DFT results

tetragonal Ca2MnIr3Ga4 in P-4m2, tetragonal; r²SCAN; DOS at E_F with SOC: 0.48 per eV per atom
orthorhombic Y3Ga2Sn2 in Immm, orthorhombic; r²SCAN; DOS at E_F with SOC: 0.57 per eV per atom